W5As4 (I4/m), (110) surface, 6.8 Å film
functional: optPBE-vdW
remark: doubtful: it includes the strain energy of another functional's geometry
surface energy per unit area: 1.19 J/m2

titanium disulfide (#141), Ru-for-Ti substitution (Ru_Ti), 1 in every 8 substituted
functional: HSE06
remark: doubtful: the moment doesn't fit the electron count, so bands are partly filled on this k-mesh
calculated largest energy gap near the Fermi level: 0.265 eV
calculated HOMO-LUMO gap: 0.000 eV
net spin magnetization integrated over the cell: 1 Bohr magnetons
largest single-site spin moment (m_max): 0.840 Bohr magnetons
experiment: undoped TiS2 (C6 (CdI2 type), P-3m1): optical gap 0.7 eV (298 K, near-stoichiometric, slightly Ti-rich)

Sc4CNO2 (100) (#139), slab thickness = 9.0 Å
functional: vdW-DF-C09
N(E) within ~0.2 eV of EF: 0.162 states/eV per atom

Ba4Zn3AgPb4 (Imm2)
functional: SevenNet-l3i5 (machine-learned potential)
formation energy from the elements: -0.44 eV per atom

Ti4Ir2Co (#166)
functional: r²SCAN
lattice constant a: 4.304 angstrom
c-axis lattice parameter: 20.83 angstrom
crystal density: 9.465 g/cm^3
mean nearest-neighbour distance: 2.605 angstrom
closest atom–atom distance: 2.596 angstrom

Sc4Cu3Ag3 (Amm2)
functional: r²SCAN
crystal density: 6.589 g/cm^3
mean nearest-neighbour distance: 2.804 angstrom
lattice constant a: 4.770 angstrom
cell length b: 4.770 angstrom
c-axis lattice parameter: 15.38 angstrom
avg. distance from Ag to its 14 NNs: 3.025 angstrom

LiLa2O3H (010) (#71), slab thickness = 7.5 Å
functional: HSE06
calculated energy gap: 3.93 eV

SrHN (Pnma), (010) surface, 9.7 Å film
functional: TASK
ionization potential (IP): 2.24 eV

Sc2TiB6 (10-10) (#191), slab thickness = 9.3 Å
functional: TM
remark: doubtful: it includes the strain energy of another functional's geometry
surface energy per unit area: 3.35 J/m2

SrMg2Y (110) (#123), slab thickness = 13.9 Å
functional: r²SCAN
E_vac − EF: 3.27 eV

B2 cobalt monosilicide, vanadium-for-Co substitution, 1 in every 16 substituted
functional: r2SCAN+rVV10
energy of substitution: -0.01 eV

Pd8Al, (001)-oriented film, approximately 8 Å thick, with Si on the outermost Al sites
functional: optPBE-vdW
N(E) within ~0.2 eV of EF: 1.202 states/eV per atom

silver gallium telluride (#115), neutral interstitial Ga (Ga_i), vs. pure elements, 32 atoms/cell
functional: HSE06
remark: doubtful: it includes the strain energy of another functional's geometry
energy of formation: 1.63 eV

magnesium boron nitride (#123), P-for-B substitution (P_B), 1 in every 8 substituted
functional: OFR2
remark: doubtful: it includes the strain energy of another functional's geometry
energy of substitution: 1.83 eV

V7Pd (I4/mmm), Ni substituting for Pd, 1 in 4
functional: r²SCAN
N(E) within ~0.4 eV of EF: 1.029 states/eV per atom

Ta2WCu (P4/mmm), (110) surface, 9.2 Å film
functional: r2SCAN+SOC
E_vac − EF: 4.80 eV

AuBiOS (#67), Mg-for-Bi substitution (Mg_Bi), 1 in every 8 substituted
functional: MACE-MPA-0 (machine-learned potential)
energy of substitution: -2.26 eV

Fe2Co5Si (Pbam)
functional: r2SCAN+rVV10
magnetization M: 1.65 Bohr magnetons per atom

Y4Zn3Sn (#166), Cd-for-Sn substitution (Cd_Sn), 14.3% Cd-doped
functional: PBEsol
N(E) within ~0.4 eV of EF: 0.743 states/eV per atom

MgTl2SiTe2Se2 (C2)
functional: PET-OMat-S (machine-learned potential)
G_VRH: 8.44 GPa
modulus of elasticity (Hill average): 21.13 GPa
maximum zone-centre phonon frequency ω_max of the modelled cell: 387.9 cm^-1
alloy formation enthalpy from the I-42m parent compounds MgTl2SiTe4 and MgTl2SiSe4: 2.794 meV per atom
Poisson's ratio (Hill): 0.253
aggregate compressional wave velocity VP: 2.093 km s⁻¹

Zr2TeSe (#38)
functional: r2SCAN+SOC
average volume per atom: 22.1 A^3/atom

Ti6Pb2O (#164), In-for-Pb substitution (In_Pb), 1 in every 6 substituted
functional: HSE06
N(E) within ~0.4 eV of EF: 0.609 states/eV per atom

SnO (P212121), (010) surface, 5.4 Å film
functional: HSE06
ionization potential (IP): 5.72 eV
experiment: SnO (P4/nmm): ionisation energy 4.65 eV (film, p-type, measured in air, photoelectron spectroscopy in air)

KP (P212121)
functional: PBEsol
calculated direct band gap: 1.055 eV